{"formula": "W₂MoCr", "sg": "Fm3̄m", "case": "fixed V₂MoCr cell", "xc": "PBEsol+SOC", "net magnetization [μB per atom]": 0.00}